Calculated properties

1. TaGe<sub>2</sub> [Pnma]: HSE06 calculated band gap E<sub>g</sub> 0.00 eV; vs expt.: TaGe2 (phase not stated): band gap 0 eV (metallic, no gap)
2. Hg<sub>3</sub>ZnP<sub>8</sub> [C2/m]: r2SCAN+D3(BJ) unit cell dimension a 9.523 Å, lattice constant b 6.573 Å, length of lattice vector c 7.827 Å, crystal density 6.332 g/cm³, ⟨d<sub>NN</sub>⟩ 2.283 Å, ∠(a, c) of the conventional cell 101.6 °
3. Hg<sub>2</sub>TeS [P1]: MVS calculated band gap E<sub>g</sub> 1.45 eV
4. Mn<sub>2</sub>GeCl<sub>6</sub> [C2/m]: HISS (remark: doubtful) average electron effective mass 0.88 m0
5. VScO<sub>3</sub> [Pnma], -0.5% uniaxial strain along [010]: HSE06 calculated band gap E<sub>g</sub> 2.44 eV
6. D019 Co<sub>3</sub>W, -2.4% biaxial strain in the (0001) plane: GGA-PBEsol magnetization M 0.16 μB/atom
7. HfSrO<sub>3</sub> [Cmcm]: r²SCAN average electron effective mass 0.58 m0
8. Fe<sub>5</sub>Pd<sub>2</sub>Pt<sub>2</sub> [C2/m]: MACE-MPA-0 (machine-learned potential) B<sub>0</sub> 172 GPa